[the learned potential PET-MAD (on structures that it relaxed and DFT didn't)] Hg4SF6 in P42/nmc, ion: F, by: vacancy: migration barrier for F by vacancies, by a learned potential = 0.27 eV, migration barrier for F by vacancies in all three directions, by a learned potential = 0.27 eV